Computed values

DFT-PBEsol predicts that diffusion of the interstitial N along the coincidence interface of tetragonal MoSi2(110) with Ti-terminated TiN(111) (matched at 4:9 surface cells, rotated by 0.1°, TiN strained by 0.9% and 0.6%) (remark: the same calculation in r2SCAN missed its lab check; an idealized interface) has a segregation energy from the same defect in bulk MoSi2 (negative if bound) of -3.49 eV.